Calculated properties

r²SCAN+rVV10 run on wz-AlN:Sr,Sn with 25% Sr and 25% Sn as percentages of all cation sites, stress-free, one quasi-random Al24Sr12Sn12N48 cell finished: effective coordination number of N = 3.0, mean bond length of N = 1.968 Å
ωB97M-V//ωB97X-D3(BJ) run on gaseous InMe2(iPr-amd), name: (N,N'-diisopropylacetamidinato)dimethylindium (remark: not checked against measurements; the ion is at best metastable) finished: adiabatic electron affinity (the anion is rearranged) = -0.16 eV, anion vertical detachment energy (the anion is rearranged) = 1.75 eV
HSE06 + transition-state theory with a kT/h prefactor run on a Ge dangling bond (backed by two O and one Ge) near the interface of GeO2 on Ge(001) (model 2), 1.1 Å into the amorphous GeO2 from interface 1, total charge 0, reaction: Ge-H + H′2 → Ge-H′ + HH′ (remark: one path at one site in one model; not checked against measurements) finished: log10 of the zero-point-corrected forward rate per second (at 125 °C) = -21.8, log10 of the zero-point-corrected forward rate per second (at 400 °C) = -7.4, log10 of the zero-point-corrected reverse rate per second (at 125 °C) = -15.2, log10 of the zero-point-corrected reverse rate per second (at 400 °C) = -3.5
LAK with a full core hole on r²SCAN geometries run on amorphous multicomponent oxide with In, Ga and Zn cations in a mole ratio of 3:1:1, O atom (neighbours Zn at 2.07 Å (which has 4 O), In at 2.10 Å (5 O), In at 2.27 Å (4 O), In at 2.29 Å (6 O); 1.7 Å from the defect) at an O vacancy (charge +2; the missing O was bonded to 2 In and 2 Zn; nearest metals In at 2.0 Å, In at 2.2 Å, Zn at 2.6 Å, Zn at 2.9 Å and Zn at 3.1 Å), 1 eV broadening, energy scale calibrated to ZnO's measured peak (remark: not checked against measurements; a learned potential made the glass; includes a lasting rearrangement of the glass) finished: peak cross-section of the O K-edge absorption (1st of 4 peaks) = 0.94 Mb, peak cross-section of the O K-edge absorption (2nd of 4 peaks) = 0.68 Mb, peak cross-section of the O K-edge absorption (3rd of 4 peaks) = 0.54 Mb, peak cross-section of the O K-edge absorption (4th of 4 peaks) = 0.46 Mb
harmonic transition-state theory on RPBE//rev-vdW-DF2 run on CH3CH2CH2CH2* → CH3CH2CH2CH* + H* on η2-CuAl(001) (Al/Cu-terminated, axis convention b < c < a) (remark: the barrier may be too low, as DFT didn't follow the whole path) finished: log10 of the forward rate constant in s⁻¹ (200 °C) = -7.1, log10 of the forward rate constant in s⁻¹ (300 °C) = -3.6, log10 of the forward rate constant in s⁻¹ (400 °C) = -1.2, log10 of the backward rate constant in s⁻¹ (300 °C, per site at unit coverages) = 1.3
r²SCAN molecular dynamics run on fluorinated α-Al2O3(0001), with 15.3 bridging F per nm², then modified (O replaced by 2 F: 0.7 per nm²), recoil ejection of AlF from the surface, kick along the outward normal to the group AlF as a whole with ligands that it shared with its neighbours, which has 2 Al-O, 3 Al-F and 1 F-Al bonds to the surface and whose Al lies 3.50 Å below the highest atom, 1.37 nm² cell at 0 K (remark: not checked against measurements) finished: outward kinetic energy left to the Al2F6 once it has escaped (estimated after a recoil of 14.5 eV) = 0.32 eV, outward kinetic energy left to the Al2F6 once it has escaped (estimated after a recoil of 19.73 eV) = 1.78 eV, outward kinetic energy left to the Al2F6 once it has escaped (estimated after a recoil of 20.82 eV) = 2.01 eV
ωB97X-D3(BJ) run on gaseous Sc(Me-amd)Cp2, Me-amd: N,N'-dimethylacetamidinate finished: dipole moment = 2.59 D
r²SCAN+rVV10 run on clean Cu(111), Si atom (in BrH2Si; bonded to 2 H and Br, and to 3 Cu of the surface) of reacted SiH2Br2 (split into BrH2Si (on Cu) and Br (on Cu)), coverage 1.14 per nm² (remark: other products may be lower) finished: shortest bond length Si-H = 1.48 Å, longest bond length Si-H = 1.57 Å, bond length Si-Br = 2.32 Å, shortest bond length Si-Cu (to the surface) = 2.31 Å, longest bond length Si-Cu (to the surface) = 2.51 Å, height above the adsorbate-free surface's top heavy atom = 1.9 Å
r²SCAN+rVV10 run on initially bare m-WO3(001) at an oxygen replacement density of 0.9 nm⁻², with 2 Cl taking the place of each O, removal of one surface atom as WO2Cl2(g), 1.08 nm² cell (remark: not checked against measurements; an upper bound) finished: removal energy (at the easiest site found, with any ligands taken from the surface) = 4.14 eV
r²SCAN+rVV10 run on SiMe3Cl adsorbed on fluorinated monoclinic ZrO2(001), with 7.5 bridging F per nm², coverage 0.93 per nm², reacted: split into SiC3H9 (on O) and Cl (on Zr), 1 Si-Cl bond opened (remark: not checked against measurements; other products may be lower) finished: reactive adsorption energy from the gas (negative if exothermic) = -1.36 eV
ωB97M-V/C-PCM//B3LYP-D4 run on the aqueous cleavage of the Si-O bond of Si(OH)3-OH by water (helped by acetic acid), 3 further explicit waters, etchant at 1 mol/L, an alternative to the lowest path found, associative path (remark: this method missed its lab check) finished: Gibbs energy barrier at 25 °C (largest rise from the reactants or any minimum reached first) = 88.3 kJ/mol
DFT-r2SCAN run on cubic elemental silver (Ag) in Fm-3m, freestanding (111) thin film (t = 0.71 nm), 3 atomic layers, with 6.9 Cl atoms/nm² adsorbed in an ordered layer on the top face, 300 K, current along [1-21] (remark: not checked against measurements; the adsorbed atoms are so close that they probably repel and overlap) finished: ballistic conductance per width (Fermi level shifted by -0.2 eV) = 7.68 G₀/nm, ballistic conductance per width (Fermi level shifted by -0.1 eV) = 7.80 G₀/nm, ballistic conductance per width (Fermi level shifted by +0.1 eV) = 6.50 G₀/nm, ballistic conductance per width (Fermi level shifted by +0.2 eV) = 6.62 G₀/nm
r²SCAN with semicore states run on amorphous In-Ga-Zn oxide (In:Ga:Zn = 2:1:2), O atom (bonded to 1 In, 1 Ga and 2 Zn at 1.82 to 2.11 Å), defect-free, quenched sample 5 (remark: such values missed their lab check; a learned potential made the glass) finished: quadrupole coupling C_Q of ¹⁷O = -2.88 MHz
RPBE//r²SCAN+rVV10 run on α-quartz SiO2(10-10) with a vicinal silanol density of 7.6 nm⁻², etch step (*O)3Si(OH) + H2O(g) + H2O(g) → (*O)2Si(OH)2 + *OH + H2O(g) (H2O breaking the Si-O back bond, with a second H2O as the proton's relay), 1.31 nm² cell (remark: not checked against measurements) finished: co-adsorption energy of both molecules before reaction (negative if bound) = -0.48 eV, reaction energy (from the separated reactants to the separated products) = 2.58 eV, reaction energy (from the separated reactants to the separated products, at the best site found) = 0.32 eV, reaction energy (from the separated reactants to the adsorbed products, before desorption) = 2.19 eV
DFT-HSE06 run on (Si2O)≡Si• + H near the interface of Al2O3/SiO2 on Si(001), 0.6 Å into the Si from interface 1, the upper (001) face of Si against SiO2 (remark: one site in one model; a lower structure may be missing; this method missed its lab check) finished: passivation reaction energy (negative if exothermic) exchanging atoms with H2 molecules (Fermi level at mid-gap of Si) = -1.36 eV
RPBE on rescaled r²SCAN geometries run on cubic molybdenum (Mo) in Im-3m, complex of an interstitial C atom and a substitutional Cl_Mo defect, 108-site supercell (remark: not checked against measurements; the interaction reaches far, so further shells and periodic images may matter) finished: binding energy (of the most stable configuration found, positive if they attract) = 0.708 eV
PBE0-D3(BJ)/SMD//B3LYP-D4 run on reaction of F⁻ with SiF3-CH2NH2 in water that breaks the Si-C bond (cluster model of an as-made or post-plasma low-k film), 3 further explicit waters, etchant at 1 mol/L, associative path (remark: this method missed its lab check; the change with temperature is unreliable) finished: log10 of the Eyring rate per bond in s⁻¹ (80 °C, 1 mol/L of etchant) = -4.9
harmonic transition-state theory on RPBE//rev-vdW-DF2 run on reaction Hf(NH2)CpCl3* → Hf(HCl)Cp(NH)Cl2* on Hf/N-terminated HfN(100) (remark: an adsorbate's ring lies on the surface, and has nearly left its metal; the path's real top is probably higher; probably too high; only an estimate, as no saddle converged) finished: log10 of the backward rate constant in s⁻¹ (300 °C) = 9.1
ωB97X-D3(BJ) run on entrance-channel complex of the gas-phase ReCl5 + Al(CH3)3 → Re(CH3)Cl4 + Al(CH3)2Cl exchange reaction, triplet finished: Al-Cl distance (bond that the reaction forms) = 2.57 Å, Al-Cl Mayer bond order (bond that the reaction forms) = 0.27
optB86b-vdW on r²SCAN geometries run on cubic purple gold (AuAl2) in Fm-3m, vacancy-mediated migration of niobium, on Al's site, paired with a vacancy of Al (remark: the same calculation in r2SCAN missed its lab check) finished: activation energy of diffusion at a fixed vacancy concentration = 0.90 eV
optB86b-vdW run on a bilayer of GaSe-type Ga2SeTe (Se-Ga-Ga-Te from the bottom) sliding from AbbA BccB to AbbA CaaC stacking, sites lettered from the bottom, anions in capitals (remark: not checked against measurements) finished: lattice constant (fixed at the lone layer's) = 3.935 Å, change in the electrostatic potential step (vacuum above minus below) = 61.1 mV, switchable 2D polarization (half the magnitude of the change in the vertical dipole per area) = 0.271 pC/m
RPBE run on N diffusion in bulk Ru (remark: the same calculation in r2SCAN missed its lab check) finished: activation energy including any defect formation = 0.88 eV
HSE06 on r²SCAN geometries run on amorphous multicomponent oxide with In, Ga and Zn cations in a mole ratio of 2:1:1, O atom (bonded to 2 In and 1 Ga; to 3 In and 1 Ga without the defect; 3.45 Å from the defect) at an O vacancy with one H 2.3 Å away (charge -1; as H on metal; the missing O was bonded to 1 In and 2 Ga; the metals nearest to the vacant site are Ga at 1.7 Å, In at 1.7 Å, Ga at 2.2 Å, Zn at 3.2 Å and In at 3.2 Å) (remark: such values missed their lab check; a learned potential made the glass; it may ionize in a larger cell; metals trap two of the electrons, and in HSE06 such forms are almost never as stable as charge +1; the sign means little, as η is near 1) finished: quadrupole coupling C_Q of ¹⁷O = 4.45 MHz
DFT-r2SCAN run on cubic rhodium aluminide (RhAl) in Pm-3m, vacancy-mediated migration of yttrium, on Rh's site, paired with a vacancy of Rh, rich limits set by the pure elements or spontaneous vacancies, ignoring other compounds (remark: this method missed its lab check; may not be converged with the cell's size; an upper bound; diffusion in real samples may be far faster) finished: activation energy of diffusion with equilibrium vacancies (Rh-rich) = 5.16 eV, activation energy of diffusion with equilibrium vacancies (Al-rich) = 3.38 eV
BEEF-vdW + harmonic transition-state theory on rescaled rev-vdW-DF2 geometries and vibrations run on outward diffusion of B at the Ni-terminated δ-Ni2Si(100) surface, axes b < a < c, 1.9 B atoms/nm², from its most stable site 2.15 to 4.3 Å deep to that up to 2.15 Å deep (remark: not checked against measurements; a host atom moved far off its site; metastable, as a structure with a displaced host atom lies lower; a whole plane shifted sideways, so it may depend on the slab's size) finished: log10 of the rate constant in s⁻¹ (200 °C) = 8.1, log10 of the rate constant in s⁻¹ (300 °C) = 8.9, log10 of the rate constant in s⁻¹ (400 °C) = 9.5
harmonic transition-state theory on optB88-vdW//rev-vdW-DF2 run on Al(CH3)2Cl2* + RuCl(CO)3* → Ru(CH3)Cl(CO)3* + Al(CH3)Cl2* step on the (110) surface of RuAl with mixed Al/Ru termination (remark: the same calculation in rev-vdW-DF2 missed its lab check on barriers; a bond is so stretched that an adsorbate may be little more than its pieces; the barrier may be far too high, as the path may not begin at the reactant's lowest pose; the path may not begin at the reactant's pose) finished: log10 of the forward rate constant in s⁻¹ (200 °C, per site at unit coverages) = -8.4, log10 of the forward rate constant in s⁻¹ (300 °C, per site at unit coverages) = -4.5, log10 of the forward rate constant in s⁻¹ (400 °C, per site at unit coverages) = -1.7
a mean-field microkinetic model on optB88-vdW//rev-vdW-DF2 (worse than guessing on published processes) run on thermal ALD of Ir on Ir(211) from Ir(CH2CHCHCH2)Cp, then CH3OH, doses: 10 Pa for 2 s then 100 Pa for 10 s, with 5 s purges (remark: this model missed its lab check; every site acts as a step edge in the model; the precursor already loosens a ligand as it lands; the model has no sink for the precursor's carbon, so any that stays limits growth; no growth of Ir, with solid C favoured; that may be false, as this functional puts deposition too far uphill; not yet steady) finished: net Ir growth per cycle (200 °C) = 0.00 atoms/nm²
binary-encounter-Bethe (BEB) theory on Hartree-Fock orbitals with an ωB97M-V threshold run on gaseous RuCl(NH2), name: amidochlororuthenium (remark: not checked against measurements; its ionization threshold is unsure) finished: total electron-impact ionization cross section at 10 eV = 0.0792 Å², total electron-impact ionization cross section at 12 eV = 0.443 Å², total electron-impact ionization cross section at 15 eV = 1.84 Å²
transition-state theory on r²SCAN+rVV10 run on amorphous TiSi2O6, reaction Si-O + H2O → Si-OH + H-O of one molecule with one Si-O bond, at one 1.61 Å bond picked as typical, with the attacked Si bonded to 4 O, and the leaving O to 2 Si at an angle of 155° to the bond (remark: not checked against measurements; a learned potential made the glass; other bonds change too; may be several orders of magnitude too high; the search is unsure in glasses with a metal; no tunnelling or back reaction) finished: log10 of the rate per bond in s⁻¹ (in equilibrium with the gas at 1 bar, 25 °C) = -16.0
r²SCAN ΔSCF on r²SCAN+rVV10 geometries run on clean β-Si3N4(0001) surface, Ru atom (bonded to 7 C, and to N and Si of the surface) of intact adsorbed Ru(EtCp)2, coverage 0.67 per nm² (remark: its lab check passed, but had no case like this; the surface is metastable, as it has a lower form; partly dissociated, with a bond stretched by over 18%; its calibration, in a metal, may not carry over; less sure for a transition metal in a compound) finished: core-level Ru 3d5/2 binding energy (from the vacuum level of the adsorbate-free surface, calibrated to one measured line) = 286.48 eV
PBEsol on HSE06 geometries run on 4H-carborundum in P6_3mc, magnesium-beryllium pair (MgSi–BeSi), 4H polytype, charge -1, spin 1/2, on the hexagonal site of Si and the hexagonal site of Si, about C1 symmetry, nucleus: C with 3 Si at 1.85 to 1.87 Å and 1 Mg at 2.17 Å, with the most spin (remark: may be spin-contaminated) finished: isotropic ¹³C hyperfine coupling a = 26.1 MHz, axial ¹³C hyperfine coupling b (A∥ = a + 2b) = 34.8 MHz, net spin on the atom (in its Voronoi cell) = 0.368 electrons
HSE06 on r²SCAN geometries run on Sc-substituted GaN (P63mc, Ga-site dopant fraction 2.78%, dopant concentration 1.2×10²¹ cm⁻³), periodic array of neutral dopants, at the undoped r2SCAN lattice, no spin-orbit coupling (remark: not checked against measurements) finished: mean energy of the Sc d level in the conduction band (above the valence band edge) = 5.85 eV, bottom of the Sc d level in the conduction band (above the valence band edge) = 5.61 eV, top of the Sc d level in the conduction band (above the valence band edge) = 6.08 eV, filling of the Sc d level in the conduction band = 0.0 %, share on Sc of the Sc d level in the conduction band = 53 %